Calculated properties

According to a mean-field microkinetic model on optB88-vdW//rev-vdW-DF2 (worse than guessing on published processes), thermal ALD of Rh on Rh(111) from [RhCl(CO)2]2, then CH3CH2OH (doses: 10 Pa for 2 s then 100 Pa for 10 s, with 5 s purges) (remark: this model missed its lab check; the model has no sink for the precursor's carbon, so any that stays limits growth; no growth of Rh; that may be false, as this functional puts deposition too far uphill) has a net Rh GPC at 200 °C of 0.0098 atoms/nm².